Formula; Symmetry; System; Theory; Remark; ΔE_rxn per atom removed (overall reaction) [eV]
bulk crystalline BaF2; Fm-3m; etch reaction BaF2(s) + C2H6(g) → BaF(C2H5)(g) + HF(g); HSE06-D3(BJ)//r2SCAN+rVV10; only r2SCAN+rVV10 has a lab check's verdict; 6.86
5-fold site on the CrF3(01-12) surface; -; reaction Cr* + 3 F* + 3 SiCl4(g) → Cr vacancy + CrCl3(g) + 3 SiFCl3(g) at a top Cr atom (originally bonded to 5 F), in-plane supercell area: 1.27 nm2; RPBE//r2SCAN+rVV10; "r2SCAN+rVV10 missed its lab check on which materials etch; includes a rearrangement of the surface"; 1.51
YF3(010) with one added YF3 unit; -; reaction Y* + 3 F* + 2 CH4(g) → YF(CH3)2(g) + 2 HF(g) at the added Y atom (originally bonded to 6 F), in-plane supercell area: 1.66 nm2; rev-vdW-DF2//r2SCAN+rVV10; r2SCAN+rVV10 missed its lab check on which materials etch; 8.37
GaF3(01-12) with one added GaF3 unit; -; reaction Ga* + 3 F* + HI(g) → GaF2I(g) + HF(g) at the added Ga atom (originally bonded to 6 F), in-plane supercell area: 2.01 nm2; HSE06-D3(BJ)//r2SCAN+rVV10; r2SCAN+rVV10 missed its lab check on which materials etch; 1.77